Computed values

DFT-LDA gives a Pb$_\text{Ga}$ center in intermetallic La$_{2}$Ag$_{3}$GaAl$_{4}$ in P-4m2 (1 out of 4) a DOS near E$_{F}$ (about ±0.4 eV) of 0.454 states/eV per atom.

r2SCAN meta-GGA gives the (11-20) facet of intermetallic Mg$_{3}$TiRh$_{4}$ in R-3m (8.7 Å thin film) a WF of 4.27 eV.

TPSS gives Mg$_{4}$Zn$_{2}$CoNiF$_{16}$ in P-1 a highest spin moment of any atom of 2.707 μB.

WC gives Zn2ZrF8 in C2/m a m$_{e}$* of 0.69 m_e.

AM05 gives RhCoZnGa in F-43m a DOS near E$_{F}$ (about ±0.4 eV) of 0.638 states/eV per atom.

WC gives a Cl$_\text{B}$ center in AlB2-type scandium diboride (1 out of 16) a DOS near E$_{F}$ (about ±0.4 eV) of 0.252 states/eV per atom.

r2SCAN meta-GGA gives a neutral U vacancy in U2N2Te in P-3m1 (30-atom cell) a DOS near E$_{F}$ (about ±0.4 eV) of 0.785 states/eV per atom, a spin polarization near the Fermi level of 95.32 %, a total spin magnetic moment of the cell of 18 μB and a highest spin moment of any atom of 1.893 μB.

SevenNet-l3i5 (machine-learned potential) gives a neutral Cr$_\text{Pt}$ center (site 2 of 4) in intermetallic CrFe$_{2}$Pt$_{9}$ in P4/mmm (48 atoms per supercell, pure elements as reference) (remark: not the ground state) a defect formation enthalpy ΔH$_{f}$ of 0.43 eV.

DFT (PBEsol) gives calcium nickel germanide (Ca$_{2}$Ni$_{2}$Ge) in C2/c a DOS near E$_{F}$ (about ±0.2 eV) of 0.574 states/eV per atom, a shear modulus (VRH average) of 33.70 GPa, a modulus of elasticity (Hill average) of 86.86 GPa, a Poisson's ratio (Hill) of 0.289, an aggregate compressional wave velocity V$_{P}$ of 4.823 km s⁻¹ and a polycrystalline shear wave velocity of 2.629 km s⁻¹.

r2SCAN+D3(BJ) gives Rb2AuCl in R-3m a formation energy from the elements of -1.23 eV per atom.

DFT (PBEsol) gives a (010) film of Y2ScRh3 (about 14 Å thick ({110} on the underlying cubic axes), with Pt for the outermost Rh) (remark: doubtful) a DOS near E$_{F}$ (about ±0.2 eV) of 0.454 states/eV per atom.

SevenNet-0 (machine-learned potential) predicts that the (10-10) facet of zirconium oxide (Zr$_{3}$O) in R-3c (4.8 Å thin film) has a surface energy of 1.58 J m⁻².